Calculated properties

6H-Ba3LuRu2O9; r2SCAN with spin–orbit coupling; μ_orb of Ru (spins ∥ c) -0.018 μB; μ_orb of Ru (spins ∥ a) 0.016 μB
3R-tungsten(IV) selenide (R3m, no. 160), native tungsten interstitial (W_i); HSE (remark: further charges may be stable); (2+/1+) double donor level above the valence band 0.52 eV; (2+/1+) double donor level below the conduction band 1.02 eV; (1+/0) donor level above the valence band 1.03 eV; donor ionization energy (1+/0) 0.51 eV
Ag3 F4 (I4/mmm, no. 139); r²SCAN; magnetic ordering (Curie) temperature 95 K
Co62B23Zr9Mo6 amorphous alloy; r²SCAN (remark: a learned potential made the glass; the density missed its lab check); mean coordination by solid-angle shells 11.885; mean bond length by solid-angle shells 2.476 Å